Calculated properties

[DFT-PBEsol] BAlAsSb (Pmm2), V_As^0, supercell of 32 atoms: D(E) averaged from about 0.4 eV below to about 0.4 eV above EF = 0.119 states/eV per atom
[WC] ScAl3O6 (Cm): computed largest energy gap near the Fermi level = 4.174 eV, computed E_LUMO − E_HOMO = 4.174 eV
[DFT-PBEsol] SrHg (R-3m): ρλ figure of merit for c-axis transport = 14.70 10⁻¹⁶ Ω m²
[DFT-PBE] TiMoAl10 (P312), V_Al^0 (site 3 of 5), supercell of 36 atoms: mean radial shift ⟨Δr⟩ of the defect's first neighbours (negative if inward) = -0.016 angstrom, maximum displacement of a host atom from its unrelaxed position = 0.129 angstrom